PBEsol gives InSn₃ in I4/mmm (remark: doubtful) a ΔH_mix from the I4/mmm end members In and Sn of 3.610 meV atom⁻¹.

PBEsol predicts that In₃Sn in I4/mmm (remark: doubtful: the cell and its end members may not have kept one structure) has a ΔH_mix from the I4/mmm end members In and Sn of 6.051 meV atom⁻¹.

MACE-MPA-0 (machine-learned potential) predicts that InSn in P4/mmm (remark: doubtful: the cell and its end members may not have kept one structure) has a ΔH_mix from the I4/mmm end members In and Sn of -4.046 meV atom⁻¹.